First-principles data

compound, space group, theory, calculated E_gap [eV]
Hf5Zr2N2, No. 12, MS-PBEl, 0.00